First-principles data

1. barium tetrafluoroborate in R3̄m: r2SCAN position of the strongest infrared absorption band 1014 cm-1, integrated molar absorption coefficient of the strongest IR band 2333 km/mol, total IR intensity 4363 km/mol, highest longitudinal-optic (LO) polar mode frequency 1233 cm-1
2. SrMg2Al2N4 in Cm: r2SCAN position of the strongest infrared absorption band 557 cm-1, integrated molar absorption coefficient of the strongest IR band 1795 km/mol, total IR intensity 8689 km/mol, highest longitudinal-optic (LO) polar mode frequency 815 cm-1